rev-vdW-DF2 predicts that Ni(acac)2 adsorbed on Ni/Si-terminated NiSi(111) (acac: acetylacetonate) (remark: an adsorbed state has a lower form, perhaps behind a barrier) has a nearest surface Si distance from adsorbate Ni of 2.80 Å, a nearest surface Si distance from adsorbate C of 2.00 Å, a nearest surface Si distance from adsorbate O of 1.77 Å, a longest intra-adsorbate C-C bond length of 1.52 Å, a largest Ni-O bond length inside the adsorbate of 1.95 Å and a largest C-O bond length inside the adsorbate of 1.47 Å. rev-vdW-DF2 predicts that Ni(CH2CHCH2)2* on the Ni-terminated δ-Ni2Si(100) surface (axes b < a < c) has a nearest surface Si distance from adsorbate Ni of 2.29 Å, a shortest bond from adsorbate Ni to surface Ni of 2.50 Å, a nearest surface Ni distance from adsorbate C of 2.05 Å, a nearest surface Ni distance from adsorbate H of 1.77 Å, a longest intra-adsorbate C-C bond length of 1.47 Å and a largest Ni-C bond length inside the adsorbate of 2.08 Å.